Compound & Symmetry & Case & Theory & Result & measured \\
\hline
CaGeP2Se6 & P21 & - & r2SCAN & calculated band-gap energy 2.09 eV & - \\
WOBr$_3$ & C2/m & - & r2SCAN & ε$_s$ 19.2 & - \\
Na2(BF4)(BH4) & P3m1 & - & r2SCAN & E$_f$ -1.72 eV/atom & - \\
Cs$_3$CuPdS$_4$ & Cmc2$_1$ & element: Cu & harmonic phonons in HSE06 (as a correction to r²SCAN's) & lowest HSE06 optical phonon frequency at Γ (negative if imaginary) 18 cm⁻¹; HSE06 highest zone-center phonon frequency without the non-analytical correction 373 cm⁻¹; phonon ω$_{min}$ over cell-doubling q (HSE06, < 0 if imaginary) 13 cm⁻¹; minimum phonon frequency ω$_{min}$ from the HSE06 hybrid functional (negative if imaginary, otherwise 0) 0 cm⁻¹; maximum phonon frequency (HSE06) 377 cm⁻¹; HSE06 mean phonon frequency ⟨ω⟩ 154 cm⁻¹ & - \\
Rb$_2$Zn$_2$O$_3$ & Pbam & gap: HSE06, wavelength: 589, thickness: 500 & r²SCAN with independent particles and HSE06's gap, at 589 nm & index of refraction at λ = 589 nm (if hν is below the direct bandgap) 1.85; birefringence at 589 nm (if below the direct band gap) 0.186 & - \\
Li$_2$SO$_4$ & I$\bar{4}$2m & - & PBEsol & net magnetization 0.00 μB per atom & - \\
AsPSe$_3$ & P3 & gap: HSE06, wavelength: 589, thickness: 50 & r²SCAN with independent particles and HSE06's gap, at long wavelengths & n(0) (IPA) 3.22; long-wavelength birefringence in the independent-particle approximation 0.308 & - \\
LiBiOI$_2$ & P4/nmm & - & HSE06 & calculated band-gap energy 2.14 eV & - \\
ScIr$_5$P & P4/mmm & - & r2SCAN & E$_f$ -0.55 eV/atom & - \\
cubic RuTe$_2$ & - & element: Te & PBEsol, harmonic & single-axis r.m.s. vibration amplitude of tellurium at 298 K calculated with the PBEsol functional 0.061 Å & - \\
Li$_3$In & Fm$\bar{3}$m & - & r2SCAN & α²F-weighted log-average phonon energy from r2SCAN 12.0 meV; r2SCAN London penetration depth λ$_L$ in the clean limit 36 nm; ξ$_0$ (clean limit, r2SCAN) 630 nm; superconducting gap variation over the Fermi surface (r2SCAN) 25 %; twice the first moment of the Eliashberg function α²F(ω) in r2SCAN 258 meV²; B$_c$(0 K) 11 mT & - \\
Li3HSe & P63/mmc & - & HSE06 & calculated band-gap energy 4.71 eV & - \\
Cs$_2$S$_2$ & Immm & - & r²SCAN+rVV10 & calculated Kane energy E$_P$ of the lowest direct interband transition 0.06 eV & - \\
GaSeCl & Pnnm & - & HSE06+D3 & calculated E$_g$^dir 3.75 eV; density ρ 4.15 g/cm^3; energy relative to competing phases -33 meV/atom & GaSeCl (phase not stated): density 3.54 g/cm³ \\
LuInGa$_2$O$_6$ & P$\bar{1}$ & - & r2SCAN & E$_f$ -2.46 eV/atom & - \\
Cu2TeSe & P4mm & - & r²SCAN+rVV10, from the optical spectrum & ω$_p$,intra 4.67 eV & - \\